DFT results

BaRhAs2 [No. 42]; r2SCAN meta-GGA; ε2 at 0.5 eV excluding the intraband (Drude) term: 24; ε2 at 0.75 eV excluding the intraband (Drude) term: 17; ε2 at 1 eV excluding the intraband (Drude) term: 20; ε2 at 1.25 eV excluding the intraband (Drude) term: 18; ε2 at 1.5 eV excluding the intraband (Drude) term: 11; ε2 at 2 eV excluding the intraband (Drude) term: 11
Co4RhS8 [No. 12]; r2SCAN meta-GGA; ε2 at 0.5 eV excluding the intraband (Drude) term: 17; ε2 at 0.75 eV excluding the intraband (Drude) term: 19; ε2 at 1 eV excluding the intraband (Drude) term: 23; ε2 at 1.25 eV excluding the intraband (Drude) term: 19; ε2 at 1.5 eV excluding the intraband (Drude) term: 17; ε2 at 2 eV excluding the intraband (Drude) term: 17
Zr2Cu2Ga [No. 127]; r2SCAN meta-GGA; ε2 at 3 eV excluding the intraband (Drude) term: 11; ε2 at 5 eV excluding the intraband (Drude) term: 9.8
TaMoPt6 [Pmm2]; r2SCAN meta-GGA; ε2 at 3 eV excluding the intraband (Drude) term: 29; ε2 at 5 eV excluding the intraband (Drude) term: 9.7
Fe4Rh [No. 166]; r2SCAN meta-GGA; ε2 at 3 eV excluding the intraband (Drude) term: 18; ε2 at 5 eV excluding the intraband (Drude) term: 6.7
KCd2Zn2P3 [No. 166]; r2SCAN meta-GGA; ε2 at 0.5 eV excluding the intraband (Drude) term: 0.80; ε2 at 0.75 eV excluding the intraband (Drude) term: 0.61; ε2 at 1 eV excluding the intraband (Drude) term: 0.56; ε2 at 1.25 eV excluding the intraband (Drude) term: 1.3; ε2 at 1.5 eV excluding the intraband (Drude) term: 6.8; ε2 at 2 eV excluding the intraband (Drude) term: 4.7
HfCu7Al5 [Imm2]; r2SCAN meta-GGA; ε2 at 0.5 eV excluding the intraband (Drude) term: 97; ε2 at 0.75 eV excluding the intraband (Drude) term: 57; ε2 at 1 eV excluding the intraband (Drude) term: 35; ε2 at 1.25 eV excluding the intraband (Drude) term: 31; ε2 at 1.5 eV excluding the intraband (Drude) term: 25; ε2 at 2 eV excluding the intraband (Drude) term: 21
Sr3Ir4Zn4 [No. 217]; r2SCAN meta-GGA; ε2 at 3 eV excluding the intraband (Drude) term: 6.3; ε2 at 5 eV excluding the intraband (Drude) term: 4.6
CaPtAl [No. 62]; r2SCAN meta-GGA; ε2 at 3 eV excluding the intraband (Drude) term: 11; ε2 at 5 eV excluding the intraband (Drude) term: 5.1
Sc4RhAg3 [No. 123]; r2SCAN meta-GGA; ε2 at 0.5 eV excluding the intraband (Drude) term: 35; ε2 at 0.75 eV excluding the intraband (Drude) term: 19; ε2 at 1 eV excluding the intraband (Drude) term: 11; ε2 at 1.25 eV excluding the intraband (Drude) term: 6.9; ε2 at 1.5 eV excluding the intraband (Drude) term: 6.8; ε2 at 2 eV excluding the intraband (Drude) term: 6.3
Ba2PdPtIn4 [No. 38]; r2SCAN meta-GGA; ε2 at 3 eV excluding the intraband (Drude) term: 10; ε2 at 5 eV excluding the intraband (Drude) term: 4.4
LuScO2 [R-3m]; r2SCAN meta-GGA; ε2 at 0.5 eV excluding the intraband (Drude) term: 25; ε2 at 0.75 eV excluding the intraband (Drude) term: 14; ε2 at 1 eV excluding the intraband (Drude) term: 11; ε2 at 1.25 eV excluding the intraband (Drude) term: 9.8; ε2 at 1.5 eV excluding the intraband (Drude) term: 11; ε2 at 2 eV excluding the intraband (Drude) term: 7.9
LaMn2Ni3 [No. 191]; r2SCAN meta-GGA; ε2 at 0.5 eV excluding the intraband (Drude) term: 42; ε2 at 0.75 eV excluding the intraband (Drude) term: 41; ε2 at 1 eV excluding the intraband (Drude) term: 35; ε2 at 1.25 eV excluding the intraband (Drude) term: 30; ε2 at 1.5 eV excluding the intraband (Drude) term: 27; ε2 at 2 eV excluding the intraband (Drude) term: 21
YAgSn2 [No. 123]; r2SCAN meta-GGA; ε2 at 3 eV excluding the intraband (Drude) term: 12; ε2 at 5 eV excluding the intraband (Drude) term: 7.2
WMo [No. 67]; r2SCAN meta-GGA; ε2 at 3 eV excluding the intraband (Drude) term: 24; ε2 at 5 eV excluding the intraband (Drude) term: 25
NiAu4Zn2 [No. 139]; r2SCAN meta-GGA; ε2 at 0.5 eV excluding the intraband (Drude) term: 76; ε2 at 0.75 eV excluding the intraband (Drude) term: 96; ε2 at 1 eV excluding the intraband (Drude) term: 84; ε2 at 1.25 eV excluding the intraband (Drude) term: 41; ε2 at 1.5 eV excluding the intraband (Drude) term: 34; ε2 at 2 eV excluding the intraband (Drude) term: 25
La2Co3Si [No. 166]; r2SCAN meta-GGA; ε2 at 0.5 eV excluding the intraband (Drude) term: 44; ε2 at 0.75 eV excluding the intraband (Drude) term: 38; ε2 at 1 eV excluding the intraband (Drude) term: 38; ε2 at 1.25 eV excluding the intraband (Drude) term: 37; ε2 at 1.5 eV excluding the intraband (Drude) term: 30; ε2 at 2 eV excluding the intraband (Drude) term: 27
BaPd2InSb [No. 129]; r2SCAN meta-GGA; ε2 at 3 eV excluding the intraband (Drude) term: 6.2; ε2 at 5 eV excluding the intraband (Drude) term: 5.8
Ta10SeS3 [No. 99]; r2SCAN+rVV10; ε2 at 0.5 eV excluding the intraband (Drude) term: 87; ε2 at 0.75 eV excluding the intraband (Drude) term: 52; ε2 at 1 eV excluding the intraband (Drude) term: 34; ε2 at 1.25 eV excluding the intraband (Drude) term: 28; ε2 at 1.5 eV excluding the intraband (Drude) term: 27; ε2 at 2 eV excluding the intraband (Drude) term: 21
Y2Au2Al3 [No. 12]; r2SCAN meta-GGA; ε2 at 0.5 eV excluding the intraband (Drude) term: 58; ε2 at 0.75 eV excluding the intraband (Drude) term: 56; ε2 at 1 eV excluding the intraband (Drude) term: 47; ε2 at 1.25 eV excluding the intraband (Drude) term: 36; ε2 at 1.5 eV excluding the intraband (Drude) term: 26; ε2 at 2 eV excluding the intraband (Drude) term: 19
MgPtTe2 [No. 71]; r2SCAN+rVV10; ε2 at 0.5 eV excluding the intraband (Drude) term: 0.00; ε2 at 0.75 eV excluding the intraband (Drude) term: 0.03; ε2 at 1 eV excluding the intraband (Drude) term: 0.07; ε2 at 1.25 eV excluding the intraband (Drude) term: 0.70; ε2 at 1.5 eV excluding the intraband (Drude) term: 2.7; ε2 at 2 eV excluding the intraband (Drude) term: 22
CaZn11Ga [No. 12]; r2SCAN meta-GGA; ε2 at 3 eV excluding the intraband (Drude) term: 13; ε2 at 5 eV excluding the intraband (Drude) term: 3.3
Rh4Zn3As [No. 123]; r2SCAN meta-GGA; ε2 at 0.5 eV excluding the intraband (Drude) term: 35; ε2 at 0.75 eV excluding the intraband (Drude) term: 23; ε2 at 1 eV excluding the intraband (Drude) term: 24; ε2 at 1.25 eV excluding the intraband (Drude) term: 25; ε2 at 1.5 eV excluding the intraband (Drude) term: 24; ε2 at 2 eV excluding the intraband (Drude) term: 22
ZrRhZn [P-62m]; r2SCAN meta-GGA; ε2 at 3 eV excluding the intraband (Drude) term: 17; ε2 at 5 eV excluding the intraband (Drude) term: 9.2
Sc3Cu9Ga2 [No. 71]; r2SCAN meta-GGA; ε2 at 3 eV excluding the intraband (Drude) term: 9.6; ε2 at 5 eV excluding the intraband (Drude) term: 8.4
MgNi2In2 [No. 59]; r2SCAN meta-GGA; ε2 at 3 eV excluding the intraband (Drude) term: 14; ε2 at 5 eV excluding the intraband (Drude) term: 6.6
Y4AlSn3 [No. 25]; r2SCAN meta-GGA; ε2 at 3 eV excluding the intraband (Drude) term: 12; ε2 at 5 eV excluding the intraband (Drude) term: 10
Sr2CaAl9 [No. 166]; r2SCAN meta-GGA; ε2 at 0.5 eV excluding the intraband (Drude) term: 97; ε2 at 0.75 eV excluding the intraband (Drude) term: 77; ε2 at 1 eV excluding the intraband (Drude) term: 56; ε2 at 1.25 eV excluding the intraband (Drude) term: 41; ε2 at 1.5 eV excluding the intraband (Drude) term: 35; ε2 at 2 eV excluding the intraband (Drude) term: 25
HfZrAs [No. 189]; r2SCAN meta-GGA; ε2 at 3 eV excluding the intraband (Drude) term: 9.1; ε2 at 5 eV excluding the intraband (Drude) term: 9.8
Cr3GeN [No. 113]; r2SCAN meta-GGA; ε2 at 0.5 eV excluding the intraband (Drude) term: 72; ε2 at 0.75 eV excluding the intraband (Drude) term: 40; ε2 at 1 eV excluding the intraband (Drude) term: 29; ε2 at 1.25 eV excluding the intraband (Drude) term: 21; ε2 at 1.5 eV excluding the intraband (Drude) term: 22; ε2 at 2 eV excluding the intraband (Drude) term: 17
Ni5Rh4 [No. 139]; r2SCAN meta-GGA; ε2 at 0.5 eV excluding the intraband (Drude) term: 133; ε2 at 0.75 eV excluding the intraband (Drude) term: 73; ε2 at 1 eV excluding the intraband (Drude) term: 55; ε2 at 1.25 eV excluding the intraband (Drude) term: 50; ε2 at 1.5 eV excluding the intraband (Drude) term: 38; ε2 at 2 eV excluding the intraband (Drude) term: 29
CrMn6Ge6 [No. 191]; r2SCAN meta-GGA; ε2 at 0.5 eV excluding the intraband (Drude) term: 62; ε2 at 0.75 eV excluding the intraband (Drude) term: 37; ε2 at 1 eV excluding the intraband (Drude) term: 29; ε2 at 1.25 eV excluding the intraband (Drude) term: 24; ε2 at 1.5 eV excluding the intraband (Drude) term: 18; ε2 at 2 eV excluding the intraband (Drude) term: 23